DFT results

Formula; Symmetry; Case; Method; Remark; Theoretical smallest direct gap [eV]; measured
CeAg2N2; P-3m1; +2.4% biaxial strain in the (0001) plane, other dimensions held; HSE06 hybrid DFT; doubtful; 0.952; -
C10H8N2O2Te; P-1; -; rVV10; -; 1.667; -
Pb5SrTe6; C2/m; -3% biaxial strain in the (001) plane; GLLB-SC; -; 1.706; -
cuprite Cu2O; -; +4.5% shear strain between [110] and [001]; DD-r2SCANH; -; 1.750; unstrained Cu2O (cuprite, Pn-3m): band gap 2.1 eV